Calculated properties

Crystal	Space group	Case	Theory	Result
CSiO4	F-43m	-	SevenNet-0 (machine-learned potential)	min. optical phonon freq. at Γ (imag. as negative) -184.8 cm⁻¹
HfZn₂GeO₆	R3	-	SevenNet-l3i5+D3(BJ) (machine-learned potential)	min. optical phonon freq. at Γ (imag. as negative) 85.89 cm⁻¹
MoTaSe₄	-	two-dimensional structure, uniaxial ΔL/L_0 = +1.5% along the in-plane direction orthogonal to a shortest lattice vector	PET-MAD-S 1.6 (machine-learned potential)	min. optical phonon freq. at Γ (imag. as negative) 90.70 cm⁻¹
NaTl-type AlLi	-	+1.5% biaxial strain parallel to (001), zero out-of-plane strain	revPBE	min. optical phonon freq. at Γ (imag. as negative) 257.2 cm⁻¹
InAuO₂	P6₃/mmc	-	PBEsol	min. optical phonon freq. at Γ (imag. as negative) 35.71 cm⁻¹
HfMgN₂	I-42d	-	PBE	min. optical phonon freq. at Γ (imag. as negative) 157.7 cm⁻¹; ⟨ε_∞⟩ 5.691; n_avg (long-wavelength limit, mean over directions) 2.386; birefringence (n_e − n_o) 0.100
GaBAs2	P-4m2	-	PET-OMAD-S+D3(BJ) (machine-learned potential)	min. optical phonon freq. at Γ (imag. as negative) 102.0 cm⁻¹
cubic ZrBaO₃	Pm-3m	-	SevenNet-l3i5 (machine-learned potential)	min. optical phonon freq. at Γ (imag. as negative) 82.28 cm⁻¹
IrPdGe	P6₃/mmc	-	LDA	min. optical phonon freq. at Γ (imag. as negative) -44.30 cm⁻¹
naquite (FeSi)	-	-	PBEsol	min. optical phonon freq. at Γ (imag. as negative) 216.5 cm⁻¹
1T-TiSe₂	-	-2.4% equibiaxial strain in (0001)	r2SCAN+rVV10	min. optical phonon freq. at Γ (imag. as negative) 144.9 cm⁻¹
GeSi₈C₃	Cm	-	PET-MAD-S 1.6 (machine-learned potential)	min. optical phonon freq. at Γ (imag. as negative) 68.84 cm⁻¹